First-principles data

all-amorphous HfO2-on-InGaZn4O7 stack, model's 4 O atoms bonded to three Hf and one Zn in the amorphous HfO2 in a stack / PBEsol on HSE06 geometries (remark: atoms' shifts narrowly missed their lab check; one small model of the interface; includes this model's interface dipole) / average initial-state binding-energy shift ΔEB of the O 1s level from its mean in the interior of the amorphous InGaZn4O7 -0.69 eV / lowest initial-state contribution to the oxygen 1s chemical shift from the mean peak position inside the amorphous InGaZn4O7 -0.79 eV / max. initial-state O 1s BE shift (vs. mean BE inside the a-InGaZn4O7) -0.54 eV
an O vacancy holding two H in amorphous Ga-Zn oxide (Ga:Zn = 5:1), mean over sites / HSE06 (relaxed in HSE06) (remark: a learned potential made the glass; not checked against measurements) / easiest single-hop barrier for hydrogen migration among the metal cations, charge state 0 0.90 eV / min. single-hop barrier (2 metal-bound H → 1 metal-bound H + OH, charge 0) 1.47 eV / lowest single-step barrier for H2 formation from two metal-bound H atoms in charge state 0 1.48 eV
oxygen vacancy near the a-Al2O3/a-InGa3Zn2O8 interface, 2.3 Å into the amorphous InGa3Zn2O8 from interface 2, total charge +1, reaction: H in the O vacancy → the vacancy + H on a nearby anion / r2SCAN + transition-state theory with a kT/h prefactor (remark: one path at one site in one model; not checked against measurements) / log10(k_forward [s⁻¹]), ZPE included, at 125 °C -1.8 / log10(k_forward [s⁻¹]), ZPE included, at 400 °C 4.5
solid Zr(C14H14)Cl2 (C14H14 has SMILES c1c[cH-]c(C2CCC2c2ccc[cH-]2)c1), molecular crystal, space group P21/c, Z = 4 in the primitive cell / r2SCAN+rVV10//rev-vdW-DF2 (remark: the same calculation in rev-vdW-DF2 missed its lab check on differences between like compounds) / static sublimation energy without vibrational contributions 130.9 kJ/mol / latent heat of sublimation at 298 K, estimated by subtracting 2RT from the static energy 126.0 kJ/mol
Si on the Hf sublattice paired with a missing O atom at the 180° ferroelectric domain wall on (010) in polar orthorhombic (Pca2₁) Hf0.5Zr0.5O2, tetragonal distortion in antiphase across a Pbca-like boundary, polar layers not offset, cation planes alternating along the c axis, net charge 0, pair at nonpolar parent coordinates (0, 0, 0) and (0.25, -0.25, 0.25), O site of coordination number 3, 53 Å² of boundary per pair, boundary motion with O traversing the cation plane / r2SCAN+rVV10 (remark: not checked against measurements) / activation energy for motion of an equal area of pristine domain wall 0.743 eV
vacancy V_S in free-standing ML 2H-MoS2 (4% tensile biaxial strain) / HSE06 (remark: such sites, shapes and spins missed their lab check) / total spin moment, charge state 0 0.0 μB
aqueous conversion of [CeF2(H2O)6]²⁺ (dodecahedral, singlet) to [CeF2(H2O)7]²⁺ (tricapped trigonal prismatic, singlet), any H2O consumed or released counted as liquid water / r2SCAN-D4/SMD//B3LYP-D4 with no outer waters (remark: not checked against measurements) / standard free energy change ΔG° at 25 °C 17.5 kJ/mol
cluster of 2 Pt atoms on the clean Ta termination of θ-TaN(0001), putative global minimum, unreacted with the surface / PBEsol (remark: the same calculation in r2SCAN+rVV10 missed its lab check) / per-atom dissociation energy of the supported cluster into isolated adatoms -0.06 eV / detachment energy of one atom to an isolated adatom -0.11 eV / formation energy per atom with respect to bulk metal -1.26 eV
hexagonal WC in P-6m2, no. 187, interstitial O diffusion, fastest direction: [001] / PBEsol + harmonic transition-state theory on rescaled r2SCAN geometries and vibrations (remark: not checked against measurements; a lower path may have been missed; most of the impurity would be trapped at vacancies, so a measured diffusivity would be lower) / log10 diffusivity (m²/s, T = 100 °C) -42.9 / log10 diffusivity (m²/s, T = 400 °C) -26.2 / log10 diffusivity (m²/s, T = 800 °C) -18.4 / apparent activation energy of the diffusion coefficient at 400 °C 2.78 eV / base-10 logarithm of the Arrhenius prefactor for diffusion in m²/s at 400 °C -5.3
reaction SiI* → I* + Si* on Si-terminated MnP-type RhSi(011) (axes b < a < c) / harmonic transition-state theory on optB88-vdW//rev-vdW-DF2 (remark: the same calculation in rev-vdW-DF2 missed its lab check on barriers) / log10 of the forward rate coefficient in s⁻¹ at 200 °C 10.7 / log10 of the forward rate coefficient in s⁻¹ at 300 °C 10.9 / log10 of the forward rate coefficient in s⁻¹ at 400 °C 11.1 / log10 of the reverse rate constant in s⁻¹ at 300 °C, per site at unit coverages 7.9
the first intermediate in the aqueous cleavage of the Ge-Si bond of Ge(SiH3)(OH)2-SiH3 (a cluster model of SiGe) by water (helped by ethylenediamine), 3 further explicit waters, etchant at 1 mol/L, associative path; at this point: adduct / ωB97M-V/SMD//B3LYP-D4 / Ge-Si WBO (bond to leaving group) 0.93 / IAO partial charge of the central Ge 0.87 e / charge of the departing Si atom in the intrinsic atomic orbital basis 0.37 e
TiN(001)/monoclinic HfO2(010)/TiN(001) capacitor with excess oxygen (3.7 atoms/nm²), O atom (bonded to 1 Ti at 1.81 Å and 1 Hf at 1.97 Å with an angle of 122°; 2.5 Å from the defect's centre; 1.9 Å into the monoclinic HfO2(010) from the electrode's outer plane) at interstitial F (2.6 Å into the monoclinic HfO2(010) from the electrode's outer plane) in a stack / PBEsol ΔSCF on r2SCAN geometries (remark: atoms' shifts narrowly missed their lab check; one small model of the interface; includes a wider rearrangement of the stack) / O 1s core-level shift relative to the same atom in the defect-free structure -0.55 eV / initial-state part of the defect-induced O 1s BE shift (same atom, with vs. without the defect) -0.31 eV / ΔEB^final(O 1s), screening term only, vs. the same atom without the defect -0.24 eV
aqueous cleavage of the Si-Si bond of Si(OH)-Si under the dimer of a nine-atom cage cut from Si(100) and capped with H (a cluster model of silicon) by F⁻, microsolvated by 3 extra waters, 1 mol/L etchant, associative route / LC-ωPBE-D3(BJ)/SMD//B3LYP-D4 (remark: this method missed its lab check; the change with temperature is unreliable) / log10(k_Eyring/s⁻¹) per bond at 80 °C with 1 mol/L etchant 0.1
Si–O bond cleavage in the titanium silicate cluster model Si(OH)3–OTi(OH)3 by F⁻ in aqueous solution, microsolvated by 3 extra waters, 1 mol/L etchant, associative route / r2SCAN-D4/SMD//B3LYP-D4 (remark: this method missed its lab check; the metal has fewer neighbors than in many solids, so may react far more easily than its film; the metal may hold too few waters; forms with a further bridge, which can be much lower, were left out) / Δ‡G at 25 °C (greatest increase from the reactants or any preceding local minimum) 51.2 kJ/mol / log10(k_Eyring/s⁻¹) per bond at 25 °C with 1 mol/L etchant 3.8
gaseous GeH2(PMe3) / PBE0-D3(BJ) / central-atom-to-ligand Ge-H distance 1.593 Å / central-atom-to-ligand Ge-P distance 2.367 Å / IAO charge on the central Ge -0.24 e / net Bader charge on the Ge center 0.60 e
aqueous [Ni(C2H8N2)2(H2O)2]²⁺, octahedral, triplet, ligand bound by 4 amine N; ligand, in any protonation state: ethylenediamine / B3LYP-D4/C-PCM with 12 explicit outer waters / average Ni–N(amine) bond length 2.117 Å / d_avg(Ni–OH₂) 2.154 Å / number of hydrogen bonds accepted from the solute by outer-shell water molecules 4 / number of H-bonds accepted from outer-shell waters 2
cubic AlP in F-43m, no. 216, C on Al's site at the intrinsic stacking fault on (111), in the q = +1 charge state / r2SCAN (VASP) (remark: not checked against measurements; uncertain by about 0.005 eV from the potential step across the fault) / dopant segregation energy at the site closest to the fault plane, taken from the side of the polar fault with the lower dopant energy, negative values meaning segregation is favored 0.052 eV / dopant segregation energy at the most favorable site near the fault, taken from the side of the polar fault with the lower dopant energy, negative values meaning segregation is favored -0.021 eV
an adatom of W on free-standing monolayer WS2 (2H) under 2% biaxial compression / rev-vdW-DF2 (remark: the same atoms are lower as another defect; not checked against measurements) / binding energy of the free neutral atom to the sheet (positive if bound) 1.58 eV
dissociative ionization of gaseous CHF2CN by electron impact to give CHF2 + CN⁺ + 2 e⁻, parent molecule: difluoroacetonitrile / B2GP-PLYP-D3(BJ)//ωB97X-D3(BJ) (remark: this method's mean absolute error is over its lab check's limit) / 0 K thermochemical limit for the reaction 18.91 eV
anatase-type TiO2 doped with 1 Ti-site Ba and 2 O-site F per 16 formula units, most stable of the configurations tested, unstressed P-4m2 structure, axes as in ideal anatase with a ≤ b / r2SCAN+rVV10 (remark: not checked against measurements) / cell parameter a 3.776 Å / lattice parameter b 3.776 Å / cell parameter along the c axis 10.151 Å / unit-cell volume per formula unit (V/Z) 36.19 Å^3
indium gallium oxide (amorphous, 1 In per 1 Ga), In atom (bonded to 5 O; 2.71 Å from the defect) at interstitial H (charge -1; as H on metal; nearest metals In at 1.9 Å, In at 2.3 Å, In at 2.7 Å, In at 3.2 Å and Ga at 3.4 Å) / LAK on r2SCAN geometries (remark: such values missed their lab check, which had only other elements; a learned potential made the glass; usually not the lowest form at this charge) / quadrupole coupling constant C_Q of ¹¹⁵In 235 MHz
amorphous InGaZnO4, In atom (neighbours O at 2.10, 2.11, 2.13 and 2.33 Å; H at 1.81 Å; nearest metal Ga at 2.91 Å; 1.81 Å from the defect) at interstitial H (charge -1; as H on metal; nearest metals In at 1.8 Å, In at 2.0 Å, Ga at 3.0 Å, Ga at 3.0 Å and In at 3.1 Å) / r²SCAN (remark: not checked against measurements; a learned potential made the glass; usually not the lowest form at this charge; includes a lasting rearrangement of the glass; without the cell's charged background, about 0.2 eV higher per unit of positive charge; with the core hole its sign may differ) / initial-state indium 1s core-electron binding energy minus its mean value in the film without defects 0.28 eV / initial-state ΔBE(In 1s) vs. the same atom without the defect 0.04 eV
Hf(OMe)4 adsorbed on Ru(0001), with a full layer of H in fcc hollows, coverage 0.99 per nm², intact / r2SCAN+rVV10 (remark: not checked against measurements; counts from the monomer, though the vapour can be largely dimers) / energy of adsorption, negative when adsorption is favorable -0.81 eV
Cl on O's site in amorphous Ga-Zn oxide (Ga:Zn = 2:1), charge -1, as a chloride ion, with two electrons trapped near it, with Cl bonded to Ga at 2.32 Å / r²SCAN (remark: a learned potential made the glass; the ion has left its site, so it's more like an interstitial near a neutral vacancy) / highest harmonic LVM wavenumber of the defect in a rigid host 250 cm^-1 / atoms-in-molecules (AIM) charge on that chlorine atom -0.67 e
nitrogen substituting for oxygen near the interface of amorphous SiO2 on amorphous InGaZnO4, model 2, depth in a-SiO2 = 1.8 Å, relative to interface 1 / HSE06 (remark: one site in one model; this method missed its lab check) / Fermi level above the amorphous InGaZnO4 VBM at which charge states +2 and +1 have equal formation energy 0.96 eV / Fermi level above the amorphous InGaZnO4 VBM at which charge states +1 and 0 have equal formation energy 1.45 eV / Fermi level above the amorphous InGaZnO4 VBM at which charge states 0 and -1 have equal formation energy 2.48 eV
intermediate in the gas-phase exchange of ligands between Ir(CH2CHCH2)(CO)3 and Si2H6 to give IrH(CO)3 and CH2CHCH2SiH2SiH3, singlet, of the bonds the reaction breaks or makes it has only Ir-C (old) and Ir-H (new) / r2SCAN-D4//ωB97X-D3(BJ) (remark: not checked against measurements) / enthalpy relative to the separated reactants at 298 K -36.1 kJ/mol
Ta(NMe2)5 adsorbed on bare Ir(111), coverage 0.98 × 10¹⁴ cm⁻², molecular state / rev-vdW-DF2 (remark: partly dissociated, with a bond stretched by over 18%) / shortest Ta(adsorbate)-Ir(surface) bond length 2.74 Å
zinc-blende SiC, Ag substituting for Si (AgSi), 1×10^20 uncharged defects per cm³, each with 3 unpaired electrons / HSE06 (partly with r2SCAN force constants) + T-matrix and Boltzmann transport (remark: the same calculation in r2SCAN missed its lab check; leaves out scattering by the defect's spin or reorientation; may not be converged in the phonon mesh; from a small supercell, whose images affect the defect strongly) / loss of lattice thermal conductivity (LTC) at 300 K 62 % / increase in thermal resistivity at 300 K 3.0 m K/kW
gaseous TiCpCl2, name: dichloro(cyclopentadienyl)titanium / ωB97M-V//ωB97X-D3(BJ) (remark: not checked against measurements) / vertical ionization energy 8.01 eV / adiabatic ionization potential 7.90 eV / E(neutral) − E(anion) with both at the neutral equilibrium geometry 1.16 eV / electron affinity (adiabatic) 1.56 eV / anion vertical detachment energy 1.82 eV
single Cu adatom on free-standing monolayer h-BN with one B monovacancy under 4% biaxial tensile strain / r2SCAN+rVV10 (remark: this method missed its lab check) / binding energy at the most stable site, relative to the free atom (positive = bound) 6.84 eV / saddle-point energy for passing through, measured from the free-atom limit -6.47 eV / adsorption energy at the most stable site relative to bulk Cu, negative if more stable than the bulk -2.70 eV / energy relative to bulk Cu at the transition state for passing through -2.34 eV / energy at the most stable site relative to an adatom on the pristine sheet -6.17 eV / energy difference between the penetration transition state and an adatom on the pristine sheet, positive if the transition state is higher -5.81 eV
T-phase (P42/nmc) ZrO2 (001) film with 6 layers of metal ions and vacuum on both sides, indexing cell 3.6 Å × 3.6 Å × 5.2 Å, O-to-NH substitution density of 2 per 26 Å² per side / HSE06 on r2SCAN+rVV10 geometries (remark: not checked against measurements; sensitive to the arrangement of H; the k-mesh can miss a band edge) / IP (average of both sides) 5.72 eV / electron affinity averaged over both surfaces 1.75 eV / theoretical band-gap energy (counting any surface states) 3.98 eV
corundum (Al2O3), Ge–H complex (Ge_Al–H_i), charge -2, C3 symmetry, local vibrational mode: the highest of 2, mainly a stretch of Ge-H / HSE06 at r2SCAN's lattice (remark: rough, as the stretch pulls hard on its neighbours) / ν_harm 2442 cm^-1